First-principles data

When CuZnV2O6 (P1) is calculated with r²SCAN+U, the net magnetization is 0.10 μ_B/atom.
We ran r²SCAN+rVV10 on Au$_4$Cd$_3$Si (I4/mmm) and found that its net magnetization is 0.00 μ_B/atom.
When Ag$_2$HfGeO$_5$ (Pnma) is calculated with r²SCAN+rVV10, the net magnetization is 0.00 μ_B/atom.
We ran r2SCAN meta-GGA on Ir$_2$Zn$_3$Sn$_5$ (P$\bar{3}$) and found that its net magnetization is 0.00 μ_B/atom.
When PdC (palladium monocarbide) (P1) is calculated with r²SCAN+rVV10 (remark: the magnetic order is undecided), the net magnetization is 0.21 μ_B/atom.
We ran r2SCAN meta-GGA on Ag2HgZnCl4 (I-42m) and found that its net magnetization is 0.00 μ_B/atom.
When Y2ZrGeSe6 (P21/m) is calculated with r²SCAN+rVV10, the net magnetization is 0.00 μ_B/atom.
We ran r²SCAN+U+rVV10 on CoInTeO5 (P21) and found that its net magnetization is 0.00 μ_B/atom.
When SnSi$_6$ (C2/m) is calculated with r2SCAN meta-GGA, the net magnetization is 0.00 μ_B/atom.
We ran r2SCAN meta-GGA on Gd$_2$Zn$_2$O$_5$ (C2/m) (remark: the magnetic order is undecided) and found that its net magnetization is 0.00 μ_B/atom.
When Na$_3$Os$_5$Pb$_2$ (P$\bar{3}$m1) is calculated with r2SCAN meta-GGA, the net magnetization is 0.00 μ_B/atom.
We ran r2SCAN meta-GGA on CrIrO$_6$ (R$\bar{3}$) and found that its net magnetization is 0.00 μ_B/atom.
When Ca5P8 (C2/m) is calculated with r2SCAN meta-GGA, the net magnetization is 0.00 μ_B/atom.
We ran HSE06 hybrid DFT on Ga$_2$NbO$_5$ (Cc) and found that its net magnetization is 0.00 μ_B/atom.
We ran r2SCAN meta-GGA on ZnVN$_2$ (I$\bar{4}$2d) and found that its net magnetization is 0.25 μ_B/atom.
When layered LiMoO2 (R-3m) is calculated with HSE06 hybrid DFT, the net magnetization is 0.00 μ_B/atom.
We ran r²SCAN+rVV10 on Sn$_2$Se$_3$ (tin sesquiselenide) (R$\bar{3}$m) and found that its net magnetization is 0.00 μ_B/atom.
When SmAgUO5 (P-1) is calculated with r2SCAN meta-GGA (remark: 4f moments left out), the net magnetization is 0.00 μ_B/atom.
When ArSe$_2$ (C2/c) is calculated with r²SCAN+rVV10, the net magnetization is 0.00 μ_B/atom.
When MnFe$_6$Sc$_4$GaO$_{18}$ (P2$_1$/c) is calculated with r²SCAN+U+rVV10 (remark: the magnetic order is undecided), the net magnetization is 0.00 μ_B/atom.
When As$_2$TeS$_2$ (P4/mbm) is calculated with r²SCAN+rVV10, the net magnetization is 0.00 μ_B/atom.
We ran r²SCAN+rVV10 on HfZnP (P4/nmm) and found that its net magnetization is 0.00 μ_B/atom.
When FeRhSi (Pnma) is calculated with r2SCAN meta-GGA (remark: the magnetic order is undecided), the net magnetization is 0.00 μ_B/atom.
We ran DFT (PBEsol) on Ti2TaVN6 (P4mm) and found that its net magnetization is 0.00 μ_B/atom.
We ran HSE06 hybrid DFT on ordered Ba$_{0.5}$Sr$_{0.5}$TcO$_3$ (I4/mmm) and found that its net magnetization is 0.00 μ_B/atom.
We ran r²SCAN+rVV10 on W3RhP2 (P42/mmc) and found that its net magnetization is 0.00 μ_B/atom.
We ran optB86b-vdW on Mg$_2$Ti (P$\bar{3}$m1) and found that its net magnetization is 0.00 μ_B/atom.
When In$_{12}$P$_{10}$S$_3$ (Cmc2$_1$) is calculated with r²SCAN+rVV10, the net magnetization is 0.00 μ_B/atom.
When TaSiN$_3$ (Pca2$_1$) is calculated with r2SCAN meta-GGA, the net magnetization is 0.00 μ_B/atom.
When Fe2VO5 (Cmc21) is calculated with r²SCAN+U, the net magnetization is 0.00 μ_B/atom.
When MgAuInSe$_2$ (I4/mmm) is calculated with r²SCAN+rVV10, the net magnetization is 0.00 μ_B/atom.
When spinel nickel cobalt sulfide is calculated with r2SCAN meta-GGA, the net magnetization is 0.00 μ_B/atom.